Formula; System; Theory; Remark; ΔE w.r.t. AbA Ba stacking [meV per unit cell]; vdW gap d_vdW (atomic plane to atomic plane) [Å]
bilayer of boron phosphide on WSSe (S-W-Se from the bottom) in AbA Cb stacking; stacking order: bottom → top, anions: uppercase, in-plane lattices: strained to match; rev-vdW-DF2; "not checked against measurements; sensitive to the choice of valence shells"; -23.52; 3.386